[harmonic transition-state theory on RPBE//rev-vdW-DF2] elementary step C2H4* + * → CH2CH* + H* on Mo(110): log10 of the forward rate constant in s⁻¹ (200 °C) = 9.4, log10 of the forward rate constant in s⁻¹ (300 °C) = 10.1, log10 of the forward rate constant in s⁻¹ (400 °C) = 10.6, log10 of the backward rate constant in s⁻¹ (300 °C, per site at unit coverages) = 5.3, log10 of the reaction probability per collision from the gas (300 °C) = 0.0
[harmonic transition-state theory on rev-vdW-DF2] SiN* → N* + Si* on Ir(111) (remark: this method missed its lab check on barriers): log10 of the forward rate constant in s⁻¹ (200 °C) = 10.0, log10 of the forward rate constant in s⁻¹ (300 °C) = 10.4, log10 of the forward rate constant in s⁻¹ (400 °C) = 10.7, log10 of the backward rate constant in s⁻¹ (300 °C, per site at unit coverages) = 5.3
[harmonic transition-state theory on optB88-vdW//rev-vdW-DF2] Langmuir–Hinshelwood step from Rh(acac)3* and O* to Rh(CH3C(O)CHC(CH2)O)(acac)2* and OH* on Rh(211), acac: acetylacetonate (remark: the same calculation in rev-vdW-DF2 missed its lab check on barriers): log10 of the forward rate constant in s⁻¹ (200 °C, per site at unit coverages) = 0.2, log10 of the forward rate constant in s⁻¹ (300 °C, per site at unit coverages) = 2.2, log10 of the forward rate constant in s⁻¹ (400 °C, per site at unit coverages) = 3.6, log10 of the backward rate constant in s⁻¹ (300 °C, per site at unit coverages) = -13.4
[harmonic transition-state theory on RPBE//rev-vdW-DF2] AlO* → Al* + O* on Ru(0001): log10 of the forward rate constant in s⁻¹ (200 °C) = 8.3, log10 of the forward rate constant in s⁻¹ (300 °C) = 9.1, log10 of the forward rate constant in s⁻¹ (400 °C) = 9.6, log10 of the backward rate constant in s⁻¹ (300 °C, per site at unit coverages) = 8.4
[harmonic transition-state theory on rev-vdW-DF2] the reaction SiClF2* → SiClF* + F* on Si/Ti-terminated C54-TiSi2(131) (axes a < b < c) (remark: this method missed its lab check on barriers): log10 of the forward rate constant in s⁻¹ (200 °C) = 7.8, log10 of the forward rate constant in s⁻¹ (300 °C) = 8.6, log10 of the forward rate constant in s⁻¹ (400 °C) = 9.2, log10 of the backward rate constant in s⁻¹ (300 °C, per site at unit coverages) = 4.2